First-principles data

Within HSE06 on r2SCAN geometries, an In atom (bonded to 6 O; 2.67 Å from the defect) at interstitial H (charge -1; as a hydroxyl; nearest metals Ga at 2.2 Å, Ga at 2.4 Å, In at 2.7 Å, In at 3.0 Å and Ga at 3.2 Å) in In-Ga-O in the amorphous phase (In:Ga at. ratio 1:5) (remark: such values missed their lab check, which had only other elements; a learned potential made the glass; metals trap two of the electrons, and in HSE06 such forms are almost never as stable as charge +1; includes a lasting rearrangement of the glass) is found to have a quadrupole coupling C_Q of ¹¹⁵In of 182 MHz. Within r²SCAN, an In atom (bonded to 5 O; to 6 O without the defect; 2.52 Å from the defect) at an O vacancy holding two H (charge +2; as one H on metal and a hydroxyl; the missing O was bonded to 4 In; nearest metals In at 2.1 Å, In at 2.2 Å, In at 2.5 Å, In at 2.6 Å and Ga at 3.6 Å) in amorphous In-Ga oxide (In:Ga = 2:1) (remark: such values missed their lab check, which had only other elements; a learned potential made the glass) is found to have a quadrupole coupling C_Q of ¹¹⁵In of 352 MHz and a field-gradient asymmetry η of 0.51. Within HSE06 on r2SCAN geometries, an In atom (bonded to 6 O; 3.72 Å from the defect) at interstitial H (charge -1; as a hydroxyl; nearest metals Ga at 2.5 Å, Ga at 2.6 Å, In at 2.9 Å, In at 3.1 Å and Ga at 3.3 Å) in In-Ga-O in the amorphous phase (In:Ga at. ratio 1:2) (remark: such values missed their lab check, which had only other elements; a learned potential made the glass; it may ionize in a larger cell; metals trap two of the electrons, and in HSE06 such forms are almost never as stable as charge +1) is found to have a quadrupole coupling C_Q of ¹¹⁵In of 144 MHz. An In atom (bonded to 5 O; 3.87 Å from the defect) at interstitial H (charge -1; as H on metal; nearest metals Zn at 1.6 Å, Ga at 1.7 Å, Ga at 3.2 Å, Ga at 3.5 Å and Zn at 3.6 Å) in amorphous In-Ga-Zn oxide (In:Ga:Zn = 2:3:1) was studied in LAK on r2SCAN geometries (remark: such values missed their lab check, which had only other elements; a learned potential made the glass; usually not the lowest form at this charge), where its quadrupole coupling C_Q of ¹¹⁵In equals 131 MHz. An In atom (with a share of the trapped electrons; neighbours O at 2.25, 2.26, 2.26 and 2.36 Å; nearest metal Zn at 3.04 Å; 1.9 Å from the defect) at an O vacancy with one H 2.6 Å away (charge -1; as H on metal; the missing O was bonded to 3 In; the metals nearest to the vacant site are In at 1.9 Å, In at 2.2 Å, In at 2.3 Å, In at 2.9 Å and Zn at 3.2 Å) in amorphous phase of In-Ga-Zn-O with 10:1:1 cation stoichiometry was studied in LAK on r2SCAN geometries (remark: such values missed their lab check, which had only other elements; a learned potential made the glass; it may ionize in a larger cell; metals trap two of the electrons, and in HSE06 such forms are almost never as stable as charge +1), where its quadrupole coupling C_Q of ¹¹⁵In equals -212 MHz and its field-gradient asymmetry η equals 0.76. Within LAK on r2SCAN geometries, an In atom (bonded to 5 O; 3.27 Å from the defect) at interstitial H (charge -1; as H on metal; nearest metals In at 1.8 Å, Ga at 2.2 Å, Zn at 2.6 Å, Zn at 2.7 Å and Ga at 2.9 Å) in amorphous phase of In-Ga-Zn-O with 5:1:6 cation stoichiometry (remark: such values missed their lab check, which had only other elements; a learned potential made the glass; usually not the lowest form at this charge) is found to have a quadrupole coupling C_Q of ¹¹⁵In of 190 MHz. Within LAK on r2SCAN geometries, an In atom (bonded to 6 O; 3.59 Å from the defect) at interstitial H (charge -1; as a hydroxyl; nearest metals Ga at 2.5 Å, In at 2.7 Å, In at 2.8 Å, In at 3.2 Å and Ga at 3.2 Å) in amorphous In-Ga-Zn oxide (In:Ga:Zn = 1:4:1) (remark: such values missed their lab check, which had only other elements; a learned potential made the glass; metals trap two of the electrons, and in HSE06 such forms are almost never as stable as charge +1) is found to have a quadrupole coupling C_Q of ¹¹⁵In of -181 MHz. Within LAK on r2SCAN geometries, an In atom (neighbours O at 2.08, 2.09, 2.11, 2.19 and 2.26 Å; nearest metal In at 3.16 Å; 2.41 Å from the defect) at interstitial H (charge +1; as a hydroxyl; nearest metals In at 2.4 Å, In at 2.4 Å, In at 2.8 Å, In at 2.9 Å and In at 2.9 Å) in amorphous In-Ga oxide (In:Ga = 3:1) (remark: such values missed their lab check, which had only other elements; a learned potential made the glass) is found to have a quadrupole coupling C_Q of ¹¹⁵In of -214 MHz and a field-gradient asymmetry η of 0.49. An In atom (bonded to 6 O; 3.95 Å from the defect) at interstitial H (charge -1; as a hydroxyl; nearest metals In at 2.6 Å, Zn at 2.6 Å, In at 2.6 Å, In at 2.9 Å and Zn at 2.9 Å) in In-Zn-O in the amorphous phase (In:Zn at. ratio 1:1) was studied in LAK on r2SCAN geometries (remark: such values missed their lab check, which had only other elements; a learned potential made the glass; metals trap two of the electrons, and in HSE06 such forms are almost never as stable as charge +1; includes a lasting rearrangement of the glass), where its quadrupole coupling C_Q of ¹¹⁵In equals 307 MHz. An In atom (bonded to 5 O; 2.74 Å from the defect) at interstitial H (charge +1; as a hydroxyl; nearest metals Zn at 2.4 Å, In at 2.6 Å, In at 2.7 Å, In at 2.8 Å and In at 3.4 Å) in amorphous phase of In-Ga-Zn-O with 3:1:1 cation stoichiometry was studied in r²SCAN (remark: such values missed their lab check, which had only other elements; a learned potential made the glass), where its quadrupole coupling C_Q of ¹¹⁵In equals 190 MHz and its field-gradient asymmetry η equals 0.17. Within LAK on r2SCAN geometries, an In atom (bonded to 6 O at 2.14 to 2.30 Å) in In-Zn-O in the amorphous phase (In:Zn at. ratio 1:3) (melt-quench model no. 7, without defects) (remark: such values missed their lab check, which had only other elements; a learned potential made the glass) is found to have a quadrupole coupling C_Q of ¹¹⁵In of -170 MHz. Within LAK on r2SCAN geometries, an In atom (neighbours O at 2.06, 2.06, 2.11, 2.22 and 2.25 Å; nearest metal Zn at 3.11 Å; 2.53 Å from the defect) at interstitial H (charge +1; as a hydroxyl; nearest metals Zn at 2.5 Å, In at 2.5 Å, In at 2.8 Å, In at 2.9 Å and Ga at 2.9 Å) in amorphous phase of In-Ga-Zn-O with 3:1:2 cation stoichiometry (remark: such values missed their lab check, which had only other elements; a learned potential made the glass) is found to have a quadrupole coupling C_Q of ¹¹⁵In of 324 MHz and a field-gradient asymmetry η of 0.62. An In atom (bonded to 5 O at 2.04 to 2.18 Å) in amorphous phase of In-Ga-Zn-O with 1:3:2 cation stoichiometry (melt-quench model no. 8, without defects) was studied in LAK on r2SCAN geometries (remark: such values missed their lab check, which had only other elements; a learned potential made the glass), where its quadrupole coupling C_Q of ¹¹⁵In equals -117 MHz. An In atom (bonded to 6 O; 3.80 Å from the defect) at an O vacancy (charge 0; the missing O was bonded to 2 In, 1 Ga and 1 Zn; nearest metals Zn at 1.7 Å, Ga at 1.7 Å, In at 2.4 Å, In at 2.4 Å and Ga at 3.3 Å) in amorphous phase of In-Ga-Zn-O with 4:1:1 cation stoichiometry was studied in HSE06 on r2SCAN geometries (remark: such values missed their lab check, which had only other elements; a learned potential made the glass), where its quadrupole coupling C_Q of ¹¹⁵In equals -190 MHz. An In atom (with a share of the trapped electrons; neighbours O at 2.14, 2.16, 2.21 and 2.62 Å; nearest metal Zn at 2.65 Å; 3.39 Å from the defect) at interstitial H (charge -1; as a hydroxyl; nearest metals Zn at 2.4 Å, Zn at 2.6 Å, In at 2.7 Å, In at 2.8 Å and In at 2.8 Å) in amorphous In-Zn oxide (In:Zn = 2:1) was studied in r²SCAN (remark: such values missed their lab check, which had only other elements; a learned potential made the glass; it may ionize in a larger cell; metals trap two of the electrons, and in HSE06 such forms are almost never as stable as charge +1), where its quadrupole coupling C_Q of ¹¹⁵In equals -320 MHz and its field-gradient asymmetry η equals 0.69. Within LAK on r2SCAN geometries, an In atom (bonded to 6 O; 3.97 Å from the defect) at an O vacancy (charge 0; the missing O was bonded to 1 In and 2 Ga; nearest metals In at 1.7 Å, Ga at 1.8 Å, Ga at 2.6 Å, Ga at 3.1 Å and In at 3.8 Å) in amorphous phase of In-Ga-Zn-O with 3:2:1 cation stoichiometry (remark: such values missed their lab check, which had only other elements; a learned potential made the glass) is found to have a quadrupole coupling C_Q of ¹¹⁵In of -130 MHz. An In atom (bonded to 6 O; 2.59 Å from the defect) at an O vacancy holding two H (charge +2; as one H on metal and a hydroxyl; the missing O was bonded to 2 In and 2 Zn; nearest metals Zn at 1.9 Å, In at 2.4 Å, Zn at 2.7 Å, In at 2.7 Å and Zn at 3.1 Å) in amorphous In-Zn oxide (In:Zn = 1:2) was studied in HSE06 on r2SCAN geometries (remark: such values missed their lab check, which had only other elements; a learned potential made the glass), where its quadrupole coupling C_Q of ¹¹⁵In equals -90 MHz. An In atom (bonded to 6 O and 1 H; to 6 O without the defect; 2.25 Å from the defect) at an O vacancy with one H 2.3 Å away (charge +1; as H on metal; the missing O was bonded to 1 In, 1 Ga and 2 Zn; the metals nearest to the vacant site are Ga at 2.0 Å, Zn at 2.2 Å, Zn at 2.4 Å, In at 3.0 Å and Ga at 3.1 Å) in amorphous InGaZnO4 was studied in HSE06 on r2SCAN geometries (remark: such values missed their lab check, which had only other elements; a learned potential made the glass), where its quadrupole coupling C_Q of ¹¹⁵In equals 155 MHz. Within LAK on r2SCAN geometries, an In atom (bonded to 6 O; 3.85 Å from the defect) at interstitial H (charge +1; as a hydroxyl; nearest metals Zn at 2.5 Å, In at 2.6 Å, In at 2.7 Å, Zn at 2.9 Å and In at 3.1 Å) in amorphous phase of In-Ga-Zn-O with 2:1:2 cation stoichiometry (remark: such values missed their lab check, which had only other elements; a learned potential made the glass) is found to have a quadrupole coupling C_Q of ¹¹⁵In of -196 MHz. An In atom (bonded to 6 O; to 5 O without the defect; 3.92 Å from the defect) at interstitial H (charge -1; as H on metal; nearest metals Zn at 1.5 Å, Zn at 1.8 Å, Zn at 1.9 Å, Zn at 2.9 Å and Zn at 3.4 Å) in amorphous phase of In-Ga-Zn-O with 2:1:3 cation stoichiometry was studied in HSE06 on r2SCAN geometries (remark: such values missed their lab check, which had only other elements; a learned potential made the glass; usually not the lowest form at this charge; includes a lasting rearrangement of the glass), where its quadrupole coupling C_Q of ¹¹⁵In equals 321 MHz. Within r²SCAN, an In atom (bonded to 5 O; 3.89 Å from the defect) at an O vacancy (charge 0; the missing O was bonded to 3 In and 1 Zn; nearest metals In at 2.1 Å, Zn at 2.1 Å, In at 2.1 Å, In at 2.4 Å and In at 3.8 Å) in In-Zn-O in the amorphous phase (In:Zn at. ratio 5:1) (remark: such values missed their lab check, which had only other elements; a learned potential made the glass; it may ionize in a larger cell) is found to have a quadrupole coupling C_Q of ¹¹⁵In of 149 MHz and a field-gradient asymmetry η of 0.26. An In atom (bonded to 6 O at 2.10 to 2.37 Å) in amorphous form of In2O3 (melt-quench model no. 5, without defects) was studied in r2SCAN with semicore states (remark: such values missed their lab check, which had only other elements; a learned potential made the glass; the sign means little, as η is near 1), where its quadrupole coupling C_Q of ¹¹⁵In equals -206 MHz. An In atom (bonded to 5 O; 2.83 Å from the defect) at an O vacancy (charge +2; the missing O was bonded to 1 In and 3 Zn; nearest metals Zn at 2.2 Å, In at 2.2 Å, Zn at 2.3 Å, Zn at 2.3 Å and In at 2.8 Å) in amorphous phase of In-Ga-Zn-O with 5:1:3 cation stoichiometry was studied in HSE06 on r2SCAN geometries (remark: such values missed their lab check, which had only other elements; a learned potential made the glass), where its quadrupole coupling C_Q of ¹¹⁵In equals 324 MHz. Within HSE06 on r2SCAN geometries, an In atom (bonded to 6 O; 3.56 Å from the defect) at an O vacancy (charge +2; the missing O was bonded to 3 In and 1 Ga; nearest metals In at 2.2 Å, In at 2.3 Å, Ga at 2.4 Å, In at 2.5 Å and In at 3.3 Å) in amorphous phase of In-Ga-Zn-O with 2:1:1 cation stoichiometry (remark: such values missed their lab check, which had only other elements; a learned potential made the glass; the sign means little, as η is near 1) is found to have a quadrupole coupling C_Q of ¹¹⁵In of 235 MHz. Within LAK on r2SCAN geometries, an In atom (bonded to 6 O at 2.10 to 2.25 Å) in In-Ga-O in the amorphous phase (In:Ga at. ratio 1:1) (melt-quench model no. 7, without defects) (remark: such values missed their lab check, which had only other elements; a learned potential made the glass) is found to have a quadrupole coupling C_Q of ¹¹⁵In of 60 MHz.